Simulation summary

IrAsTe (P2_13, No. 198), O_As, 1/8 substitution / optB88-vdW (remark: doubtful: the moment doesn't fit the electron count, so bands are partly filled on this k-mesh) / net spin magnetisation per cell 0.554 μB / largest single-site spin moment (m_max) 0.105 μB
Mg2Cd4HgSe7 (R3m, No. 160), As_Se (site 3 of 7), 1/28 substitution / sX-LDA / calculated HOMO-LUMO gap 0.000 eV
Dion–Jacobson layered perovskite CsSr2Nb3O10, neutral Vac_O (5-fold site), 32-atom supercell / r²SCAN+D3(BJ) (remark: doubtful: the moment doesn't fit the electron count, so bands are partly filled on this k-mesh) / net spin magnetisation per cell 0.624 μB / largest single-site spin moment (m_max) 0.077 μB
χ-WCo3, Nb_W, 1/6 substitution / BLYP (remark: doubtful: it includes the strain energy of another functional's geometry) / substitution energy E_sub -0.33 eV